Computed values

According to HSE06 + Boltzmann transport with a constant relaxation time, Mg2Ir5SiB2 (P4/mbm) (r2SCAN structure) (remark: the same calculation in r2SCAN missed its lab check on Hall coefficients for a constant mean free path; the mean Hall coefficient's sign depends on the scattering that is assumed; so anisotropic that a polycrystal's value can lie far from the mean) has an ordinary Hall coefficient R<sub>0</sub> at 295 K in a weak field parallel to a (negative for electron-like carriers) of 3.55 ×10⁻¹⁰ m³/C, an ordinary weak-field Hall coefficient at 295 K with the field along the c axis (negative for electron-like carriers) of 4.87 ×10⁻¹⁰ m³/C and an ordinary R<sub>H</sub> at 295 K (low-field limit, directional average, negative if electron-like) of 3.99 ×10⁻¹⁰ m³/C.
According to r2SCAN + Boltzmann transport with electron-phonon scattering, In1 Li2 Mg1 (Fm-3m, #225) (remark: this method missed its lab check on Hall coefficients for a constant mean free path) has a low-field Hall coefficient R<sub>0</sub> at T = 295 K of 1.56 ×10⁻¹⁰ m³/C and a phonon-limited μ<sub>H</sub>(295 K) of 18 cm² V⁻¹ s⁻¹.
According to HSE06 + Boltzmann transport with a constant relaxation time, Ge1 Hf1 Ir1 (Pnma, #62) (at the r2SCAN equilibrium geometry, lattice constants ordered b < a < c) (remark: the same calculation in r2SCAN missed its lab check on Hall coefficients for a constant mean free path; the mean Hall coefficient's sign depends on the scattering that is assumed) has an ordinary Hall coefficient R<sub>0</sub> at 295 K in a weak field parallel to a (negative for electron-like carriers) of 0.335 ×10⁻¹⁰ m³/C, an initial slope dρ_H/dB of the ordinary Hall resistivity for B ∥ b at 295 K (negative if electron-like) of 0.678 ×10⁻¹⁰ m³/C, an ordinary weak-field Hall coefficient at 295 K with the field along the c axis (negative for electron-like carriers) of -0.082 ×10⁻¹⁰ m³/C and an ordinary R<sub>H</sub> at 295 K (low-field limit, directional average, negative if electron-like) of 0.310 ×10⁻¹⁰ m³/C.
According to RPBE + Boltzmann transport with electron-phonon scattering, L12 Ni<sub>3</sub>Ge (remark: the same calculation in r2SCAN missed its lab check on Hall coefficients for a constant mean free path) has a low-field Hall coefficient R<sub>0</sub> at T = 295 K of -17.7 ×10⁻¹⁰ m³/C and a phonon-limited μ<sub>H</sub>(295 K) of 43 cm² V⁻¹ s⁻¹.
According to PBEsol + Boltzmann transport with a constant relaxation time, NiAs-type ScTe (r2SCAN-relaxed structure) (remark: the same calculation in r2SCAN missed its lab check on Hall coefficients for a constant mean free path; without dispersion, so weakly bound layers or chains may lie too far apart; so anisotropic that a polycrystal's value can lie far from the mean) has an ordinary Hall coefficient R<sub>0</sub> at 295 K in a weak field parallel to a (negative for electron-like carriers) of -1.27 ×10⁻¹⁰ m³/C, an ordinary weak-field Hall coefficient at 295 K with the field along the c axis (negative for electron-like carriers) of 8.17 ×10⁻¹⁰ m³/C and an ordinary R<sub>H</sub> at 295 K (low-field limit, directional average, negative if electron-like) of 1.88 ×10⁻¹⁰ m³/C.
At the HSE06 + Boltzmann transport with a constant relaxation time level, In5 Y3 (Cmcm, #63) (at the r2SCAN equilibrium geometry, lattice constants ordered b < a < c) (remark: the same calculation in r2SCAN missed its lab check on Hall coefficients for a constant mean free path; the mean Hall coefficient's sign depends on the scattering that is assumed) shows an ordinary Hall coefficient R<sub>0</sub> at 295 K in a weak field parallel to a (negative for electron-like carriers) of -0.974 ×10⁻¹⁰ m³/C, an initial slope dρ_H/dB of the ordinary Hall resistivity for B ∥ b at 295 K (negative if electron-like) of -5.45 ×10⁻¹⁰ m³/C, an ordinary weak-field Hall coefficient at 295 K with the field along the c axis (negative for electron-like carriers) of -6.07 ×10⁻¹⁰ m³/C and an ordinary R<sub>H</sub> at 295 K (low-field limit, directional average, negative if electron-like) of -4.16 ×10⁻¹⁰ m³/C.
According to PBEsol + Boltzmann transport with a constant relaxation time, Ni2 P2 Y1 (I4/mmm, #139) (r2SCAN-relaxed structure) (remark: the same calculation in r2SCAN missed its lab check on Hall coefficients for a constant mean free path) has an ordinary Hall coefficient R<sub>0</sub> at 295 K in a weak field parallel to a (negative for electron-like carriers) of 1.09 ×10⁻¹⁰ m³/C, an ordinary weak-field Hall coefficient at 295 K with the field along the c axis (negative for electron-like carriers) of 1.83 ×10⁻¹⁰ m³/C and an ordinary R<sub>H</sub> at 295 K (low-field limit, directional average, negative if electron-like) of 1.34 ×10⁻¹⁰ m³/C.
According to r2SCAN + Boltzmann transport with a constant mean free path, C11b Zr<sub>2</sub>Cu (r2SCAN-relaxed structure) (remark: this method missed its lab check; the lattice has imaginary phonons at 295 K in one or more functionals; the mean Hall coefficient's sign depends on the scattering that is assumed) has an ordinary Hall coefficient R<sub>0</sub> at 295 K in a weak field parallel to a (negative for electron-like carriers) of -3.33 ×10⁻¹⁰ m³/C, an ordinary weak-field Hall coefficient at 295 K with the field along the c axis (negative for electron-like carriers) of -2.76 ×10⁻¹⁰ m³/C and an ordinary R<sub>H</sub> at 295 K (low-field limit, directional average, negative if electron-like) of -3.14 ×10⁻¹⁰ m³/C.
At the r2SCAN + Boltzmann transport with a constant mean free path level, CsGa7 (R-3m) (r2SCAN structure) (remark: this method missed its lab check; a component's sign depends on the scattering that is assumed; so anisotropic that a polycrystal's value can lie far from the mean) shows an ordinary Hall coefficient R<sub>0</sub> at 295 K in a weak field parallel to a (negative for electron-like carriers) of -75.9 ×10⁻¹⁰ m³/C, an ordinary weak-field Hall coefficient at 295 K with the field along the c axis (negative for electron-like carriers) of -14.0 ×10⁻¹⁰ m³/C and an ordinary R<sub>H</sub> at 295 K (low-field limit, directional average, negative if electron-like) of -55.2 ×10⁻¹⁰ m³/C.
According to PBEsol + Boltzmann transport with a constant mean free path, LuNi4B (P6/mmm) (r2SCAN structure) (remark: the same calculation in r2SCAN missed its lab check; a component's sign depends on the scattering that is assumed; so anisotropic that a polycrystal's value can lie far from the mean) has an ordinary Hall coefficient R<sub>0</sub> at 295 K in a weak field parallel to a (negative for electron-like carriers) of -0.296 ×10⁻¹⁰ m³/C, an ordinary weak-field Hall coefficient at 295 K with the field along the c axis (negative for electron-like carriers) of 1.87 ×10⁻¹⁰ m³/C and an ordinary R<sub>H</sub> at 295 K (low-field limit, directional average, negative if electron-like) of 0.427 ×10⁻¹⁰ m³/C.
At the LAK + Boltzmann transport with a constant mean free path level, hexagonal close-packed Sr (r2SCAN-relaxed structure) (remark: the same calculation in r2SCAN missed its lab check) shows an ordinary Hall coefficient R<sub>0</sub> at 295 K in a weak field parallel to a (negative for electron-like carriers) of 6.67 ×10⁻¹⁰ m³/C, an ordinary weak-field Hall coefficient at 295 K with the field along the c axis (negative for electron-like carriers) of 18.6 ×10⁻¹⁰ m³/C and an ordinary R<sub>H</sub> at 295 K (low-field limit, directional average, negative if electron-like) of 10.7 ×10⁻¹⁰ m³/C.
At the LAK + Boltzmann transport with a constant mean free path level, Os1 Si1 Ti1 (Ima2, #46) (r2SCAN-relaxed structure, c < a < b) (remark: the same calculation in r2SCAN missed its lab check; a component's sign depends on the scattering that is assumed; so anisotropic that a polycrystal's value can lie far from the mean) shows an ordinary Hall coefficient R<sub>0</sub> at 295 K in a weak field parallel to a (negative for electron-like carriers) of 0.397 ×10⁻¹⁰ m³/C, an initial slope dρ_H/dB of the ordinary Hall resistivity for B ∥ b at 295 K (negative if electron-like) of 5.57 ×10⁻¹⁰ m³/C, an ordinary weak-field Hall coefficient at 295 K with the field along the c axis (negative for electron-like carriers) of -10.1 ×10⁻¹⁰ m³/C and an ordinary R<sub>H</sub> at 295 K (low-field limit, directional average, negative if electron-like) of -1.39 ×10⁻¹⁰ m³/C.
At the r2SCAN + Boltzmann transport with a constant mean free path level, Au2 Lu1 (I4/mmm, #139) (r2SCAN-relaxed structure) (remark: this method missed its lab check) shows an ordinary Hall coefficient R<sub>0</sub> at 295 K in a weak field parallel to a (negative for electron-like carriers) of -1.91 ×10⁻¹⁰ m³/C, an ordinary weak-field Hall coefficient at 295 K with the field along the c axis (negative for electron-like carriers) of 3.26 ×10⁻¹⁰ m³/C and an ordinary R<sub>H</sub> at 295 K (low-field limit, directional average, negative if electron-like) of -0.188 ×10⁻¹⁰ m³/C.
According to r2SCAN+SOC + Boltzmann transport with a constant mean free path, Ba1 P4 Pd2 (I4/mmm, #139) (r2SCAN-relaxed structure) (remark: the same calculation in r2SCAN missed its lab check) has an ordinary Hall coefficient R<sub>0</sub> at 295 K in a weak field parallel to a (negative for electron-like carriers) of 11.9 ×10⁻¹⁰ m³/C, an ordinary weak-field Hall coefficient at 295 K with the field along the c axis (negative for electron-like carriers) of 18.6 ×10⁻¹⁰ m³/C and an ordinary R<sub>H</sub> at 295 K (low-field limit, directional average, negative if electron-like) of 14.1 ×10⁻¹⁰ m³/C.
According to r2SCAN+SOC + Boltzmann transport with a constant mean free path, Ru2Al3 (I4/mmm) (r2SCAN structure) (remark: the same calculation in r2SCAN missed its lab check; so anisotropic that a polycrystal's value can lie far from the mean) has an ordinary Hall coefficient R<sub>0</sub> at 295 K in a weak field parallel to a (negative for electron-like carriers) of 2.92 ×10⁻¹⁰ m³/C, an ordinary weak-field Hall coefficient at 295 K with the field along the c axis (negative for electron-like carriers) of 3.85 ×10⁻¹⁰ m³/C and an ordinary R<sub>H</sub> at 295 K (low-field limit, directional average, negative if electron-like) of 3.23 ×10⁻¹⁰ m³/C.
According to LAK + Boltzmann transport with a constant relaxation time, Ba1 Cu2 Ga1 (R-3m, #166) (r2SCAN-relaxed structure) (remark: the same calculation in r2SCAN missed its lab check on Hall coefficients for a constant mean free path; so anisotropic that a polycrystal's value can lie far from the mean) has an ordinary Hall coefficient R<sub>0</sub> at 295 K in a weak field parallel to a (negative for electron-like carriers) of 0.363 ×10⁻¹⁰ m³/C, an ordinary weak-field Hall coefficient at 295 K with the field along the c axis (negative for electron-like carriers) of 2.48 ×10⁻¹⁰ m³/C and an ordinary R<sub>H</sub> at 295 K (low-field limit, directional average, negative if electron-like) of 1.07 ×10⁻¹⁰ m³/C.